Within DFT-PBEsol, rhombohedral Bi1 La1 Mg2 O6 (space group R-3, no. 148) is found to have a V/N of 14 Å^3/atom.